Computed values

Calculations on Ho₃O₆Sc (R-3) with r2SCAN yield a holmium 5d occupation number per atom of 1.2, a normalized first moment of the occupied Ho 5d projected density of states about the VBM of -2.03 eV, a scandium 3d occupation number per atom of 1.2, a normalized first moment of the occupied Sc 3d projected density of states about the VBM of -2.02 eV, an oxygen 2p occupation number per atom of 4.9 and a normalized first moment of the occupied O 2p projected density of states about the VBM of -1.46 eV.
Calculations on Sc3Cu2Zn7 (R-3m) with r2SCAN yield a ħω_p (intraband, unscreened) of 4.94 eV, a minimum unscreened ħω_p over polarizations of 4.64 eV, an energy of the lowest-lying plasmon of 12.85 eV, a LSPR quality factor −ε′/ε″ (λ = 633 nm) of 0.78, a solar absorptance α_s (opaque) of 35 % and a visible light transmission (VLT) through a 10 nm film of 46 %.
Calculations on RbAlO2 (Fd-3m) with r2SCAN yield a DOS effective mass m_d* of the conduction band of 0.40 m0, an effective conduction band density of states (300 K) of 6.3e+18 cm^-3, a gap to the next-higher conduction band of 2.71 eV, a hole effective mass m_p* of 2.0 m0, a hole density-of-states effective mass of 11 m0 and a valence band effective density of states N_v at 300 K of 8.9e+20 cm^-3.
With r²SCAN+rVV10 shifted to the HSE06 gap, we obtain for C₁₃H₁₀Cl₂N₂PtS (P-1) a n (λ = 589 nm, E at 23° to a) of 1.72, a refractive index at 589 nm in a direction 27° from the b axis of 2.33 and a refractive index (589 nm, 42° from c) of 3.00.
Calculations on Au₂PdSc₄Zn (R-3m) with r2SCAN yield a zinc 3d occupation number per atom of 9.9 and an occupied Zn 3d band center relative to the Fermi level of -7.37 eV.
With r2SCAN, we obtain for Sr2Zn3Al4Sn (P-4m2) a reflectance at 450 nm of 61 %, a reflectance at 550 nm of 57 %, a reflectance at 633 nm of 59 % and a reflectance at 650 nm of 58 %.
Calculations on AgAs₄La₂Rh₃ (P-4m2) with r2SCAN yield a plasma frequency ω_p of 3.55 eV, an rms band velocity at the Fermi level of 4.39 ×10⁵ m/s, a product of electrical resistivity ρ and carrier mean free path λ of 18.3 ×10⁻¹⁶ Ω m², a lowest plasma frequency ω_p of 2.34 eV, a maximum plasma frequency of 4.02 eV and a ρλ product along the best axis of 14.4 ×10⁻¹⁶ Ω m².
With r2SCAN, we obtain for Ba₃Ge₄In₂Zn₂ (P-3m1) a plasma frequency ω_p of 1.13 eV, an rms band velocity at the Fermi level of 4.16 ×10⁵ m/s, a product of electrical resistivity ρ and carrier mean free path λ of 183 ×10⁻¹⁶ Ω m², a lowest plasma frequency ω_p of 0.57 eV, a maximum plasma frequency of 1.33 eV and a ρλ product along the best axis of 143 ×10⁻¹⁶ Ω m².
With r2SCAN, we obtain for Ca₅CuZn₄ (P4/mmm) a real part of the dielectric constant at a wavelength of 633 nm of -3.3 and an Im(ε) at 633 nm of 5.6.
With r²SCAN+rVV10, we obtain for Ba₅Sb₃ (P6₃/mcm) an average Ba Bader charge of 1.19 e and an average Sb Bader charge of -1.88 e.
With r2SCAN, we obtain for In₃Pt₃Sr (P6₃/m) a CIE 1976 lightness of 80, a CIELAB a* (+ red, − green) of 2, a b* value of 6 and a CIE 1976 a,b chroma of 7.
Calculations on AsNSr₂Zn (P2₁/m) with r2SCAN yield an elastic constant C46 of 3.8 GPa.